Calculated properties

* gas-phase dissociative ionization e⁻ + InCl2(NHtBu) → InCl2⁺ + NHtBu + 2 e⁻: PBE0-D3(BJ)//ωB97X-D3(BJ) (remark: not checked against measurements) minimum energy thermochemically required for the reaction at 0 K 10.72 eV
* outward O diffusion at NiSi(111) (Ni/Si termination), axes b < a < c, the most weakly bound atom of an adsorbed layer of 5.2 O atoms/nm² (4 per cell), with the others left on the surface, from its most stable site 2.15 to 4.3 Å deep to that up to 2.15 Å deep: r²SCAN+rVV10 + harmonic transition-state theory on rescaled rev-vdW-DF2 geometries and vibrations (remark: not checked against measurements; the layer reconstructs the surface, and other reconstructions may be lower; a lower route may have been missed) log₁₀ rate constant (s⁻¹) at 200 °C 2.0, log₁₀ rate constant (s⁻¹) at 300 °C 4.0, log₁₀ rate constant (s⁻¹) at 400 °C 5.3